YMn6Sn2Si2Ge2 (P6/mmm)
functional: DFT-r2SCAN
remark: doubtful: it includes the strain energy of another functional's geometry
excess enthalpy over a mechanical mixture of P6/mmm YMn$_6$Sn$_4$Ge$_2$ and P6/mmm YMn$_6$Si$_4$Ge$_2$: 67.97 meV/atom